Calculated properties

TiCdTlCsO4 (space group #82) by r2SCAN50+SOC (remark: doubtful: it includes the strain energy of another functional's geometry) → mixing enthalpy with respect to I-4 Cs2CdTiO4 and I-4 Tl2CdTiO4 -1.170 meV atom⁻¹